[r2SCAN] TlAgO2 (R-3m): magnetization M = 0.0 μB/atom
[AMSET (on r2SCAN's bands)] Si2BP (I2_12_12_1, No. 24), light: 520, lifetime: 1, gap: HSE06, bands: semilocal: μn in the cell = 2374.5 cm²/(V s), hole mobility in the cell = 3117.6 cm²/(V s)